DFT results

When Sn substituting for Al at the Σ3 (112)[1-10] symmetric tilt grain boundary in CsCl-type NiAl (1.24 solute atoms per nm²) is calculated with r²SCAN, the shortest Sn-Ni distance is 2.54 Å, the shortest Sn-Al distance is 2.96 Å and the expansion normal to the boundary, relative to the clean one is 0.05 Å.